Computed values

Formula & Case & Functional & Remark & Transition level above valence band (+1/0) [eV] & Transition level below conduction band (+1/0) [eV] & Transition level above valence band (0/-1) [eV] & Transition level below conduction band (0/-1) [eV] \\
\hline
zircon-type hafnium orthosilicate & potassium substituting for silicon & r2SCAN with HSE06 band edges & a charge may not be stable; the host's gap may be too narrow; the carriers probably lie mostly on the host's atoms & 2.31 & 4.94 & 2.41 & 4.84 \\